Computed values

* orthorhombic Y3Ga3Si [Imm2, orthorhombic]: DFT (r2SCAN) density 5.42 g/cm³, energy above competing phases 33 meV/atom, cohesive energy 4.44 eV/atom, states at Fermi level 0.44 per eV per atom
* takedaite (Ca3(BO3)2): DFT (r2SCAN) density 3.13 g/cm³, energy above competing phases -52 meV/atom, cohesive energy 6.39 eV/atom [measured: density = 3.1 g/cm³]
* tetragonal ordered Zr0.5Ti1.5As [I4mm, tetragonal]: r²SCAN+rVV10 density 6.36 g/cm³, energy above competing phases 21 meV/atom, cohesive energy 5.50 eV/atom, states at Fermi level 0.50 per eV per atom
* Cs2AgCd [R3m]: DFT (r2SCAN) density 3.62 g/cm³, energy above competing phases 27 meV/atom, cohesive energy 1.34 eV/atom, states at Fermi level 0.69 per eV per atom
* cubic TiTaRu2 [Fm-3m, cubic]: DFT (r2SCAN) density 11.88 g/cm³, energy above competing phases 28 meV/atom, cohesive energy 6.90 eV/atom, states at Fermi level 0.78 per eV per atom
* hexagonal LaAuSn [P63mc, hexagonal]: r²SCAN+rVV10 density 9.71 g/cm³, energy above competing phases -78 meV/atom, cohesive energy 4.80 eV/atom, states at Fermi level 0.09 per eV per atom
* MgZr2 [R-3m]: rev-vdW-DF2 density 4.97 g/cm³, energy above competing phases 57 meV/atom, states at Fermi level 0.62 per eV per atom
* CaPt2Ge2 [P4/nmm]: DFT (r2SCAN) density 10.18 g/cm³, energy above competing phases 16 meV/atom, cohesive energy 5.07 eV/atom, states at Fermi level 0.42 per eV per atom
* GaTe [R3m]: r²SCAN+D4 density 5.35 g/cm³, energy above competing phases -85 meV/atom [measured: GaTe (monoclinic, C2/m): density = 5.44 g/cm³]
* InSe3 [P1]: rev-vdW-DF2 density 5.07 g/cm³, energy above competing phases 57 meV/atom
* orthorhombic ordered YGe0.25Si0.75 [Pmm2, orthorhombic]: DFT (r2SCAN) density 4.84 g/cm³, energy above competing phases 5 meV/atom, cohesive energy 5.21 eV/atom, states at Fermi level 0.46 per eV per atom
* monoclinic RuP [P21/c, monoclinic]: DFT (r2SCAN) density 8.16 g/cm³, energy above competing phases -23 meV/atom, states at Fermi level 0.24 per eV per atom [measured: RuP (Pnma): density = 8.194 g/cm³ (x-ray)]
* rhombohedral AgBiTe2 [R-3m, rhombohedral]: r²SCAN+rVV10 density 8.18 g/cm³, energy above competing phases 13 meV/atom, cohesive energy 2.87 eV/atom, states at Fermi level 0.04 per eV per atom [measured: AgBiTe2 (phase not stated): density = 8.14 g/cm³ (X-ray density)]
* tetragonal Re3Ni4 [I4/mmm, tetragonal]: DFT (r2SCAN) density 15.35 g/cm³, energy above competing phases 141 meV/atom, cohesive energy 5.82 eV/atom, states at Fermi level 0.95 per eV per atom
* hexagonal Zr5CSb3 [P63/mcm, hexagonal]: DFT (r2SCAN) density 7.70 g/cm³, energy above competing phases -11 meV/atom, cohesive energy 5.74 eV/atom, states at Fermi level 0.69 per eV per atom
* orthorhombic HfZr2N [C2221, orthorhombic]: DFT (r2SCAN) density 8.65 g/cm³, energy above competing phases 1 meV/atom, cohesive energy 6.69 eV/atom, states at Fermi level 0.34 per eV per atom
* cubic TiV2O7 [Pa-3, cubic]: DFT (r2SCAN) density 2.77 g/cm³, energy above competing phases -18 meV/atom, cohesive energy 6.14 eV/atom
* monoclinic ordered In0.75Ga0.25N [Cm, monoclinic]: DFT (r2SCAN) density 6.74 g/cm³, energy above competing phases 46 meV/atom, cohesive energy 3.83 eV/atom
* cubic MgTi3N4 [Pm-3m, cubic]: DFT (r2SCAN) density 4.90 g/cm³, energy above competing phases 7 meV/atom, cohesive energy 6.13 eV/atom, states at Fermi level 0.24 per eV per atom
* YB6 [Pm-3m]: DFT (PBEsol) density 3.77 g/cm³, energy above competing phases 54 meV/atom, states at Fermi level 0.12 per eV per atom [measured: density = 3.7 g/cm³]
* tetragonal Ti4MoTe4 [I4/m, tetragonal]: DFT (PBEsol) density 7.19 g/cm³, energy above competing phases -7 meV/atom, states at Fermi level 0.63 per eV per atom
* rhombohedral Li3Sc5O8 [R-3m, rhombohedral]: DFT (r2SCAN) density 3.77 g/cm³, energy above competing phases 56 meV/atom, cohesive energy 6.16 eV/atom, states at Fermi level 0.24 per eV per atom
* rhombohedral ordered CdSe0.2S0.8 [R3m, rhombohedral]: r²SCAN+rVV10 density 4.98 g/cm³, energy above competing phases 7 meV/atom, cohesive energy 2.93 eV/atom
* rhombohedral La4Ti3O12 [R-3, rhombohedral]: r²SCAN+rVV10 density 6.39 g/cm³, energy above competing phases -10 meV/atom, cohesive energy 7.19 eV/atom
* ZrTe4 [P4/mcc]: r²SCAN+rVV10 density 6.30 g/cm³, energy above competing phases 20 meV/atom, cohesive energy 3.83 eV/atom, states at Fermi level 0.23 per eV per atom
* orthorhombic CaAu2 [Imma, orthorhombic]: DFT (r2SCAN) density 10.76 g/cm³, energy above competing phases -25 meV/atom, cohesive energy 3.72 eV/atom, states at Fermi level 0.30 per eV per atom
* cubic Ba2LuIrO6 [Fm-3m, cubic]: DFT (r2SCAN) density 8.62 g/cm³, energy above competing phases -32 meV/atom, cohesive energy 5.89 eV/atom, states at Fermi level 0.30 per eV per atom
* cubic Li2Zn3F8 [P4332, cubic]: DFT (r2SCAN) density 4.07 g/cm³, energy above competing phases 24 meV/atom, cohesive energy 3.87 eV/atom
* orthorhombic Ho11Ni4Al9 [Cmmm, orthorhombic]: DFT (r2SCAN) density 7.57 g/cm³, energy above competing phases -5 meV/atom, states at Fermi level 0.44 per eV per atom
* rhombohedral BiSc4Te3 [R3m, rhombohedral]: r²SCAN+rVV10 density 6.24 g/cm³, energy above competing phases 17 meV/atom, cohesive energy 4.59 eV/atom, states at Fermi level 0.52 per eV per atom
* monoclinic Zr5NbC6 [C2/m, monoclinic]: DFT (r2SCAN) density 6.76 g/cm³, energy above competing phases -7 meV/atom, cohesive energy 7.67 eV/atom, states at Fermi level 0.18 per eV per atom
* Dy2O3 [Ia-3]: r²SCAN+rVV10 density 8.40 g/cm³, energy above competing phases -600 meV/atom [measured: density = 8.16 g/cm³]